{"compound": "a-InGaZnO4", "system": "O atom (bonded to 1 In, 1 Ga and 2 Zn at 1.86 to 2.19 Å), pristine, quenched model 2", "method": "HSE06 on r2SCAN geometries", "remark": "such values missed their lab check; a learned potential made the glass", "C_Q(¹⁷O) [MHz]": 4.99}